Simulation summary

cubic NaTaO3 (space group Pm-3m) by DFT (LDA) → unit-cell parameter a 3.919 Å, density ρ 6.950 g/cm3, avg. NN distance rNN 2.122 Å, average distance from Ta to its 6 nearest neighbors 1.960 Å; vs measured: a = 3.88 Å (perovskite); NaTaO3 (perovskite type, Pnma): density 7.119 g/cm³ (X-ray cell volume)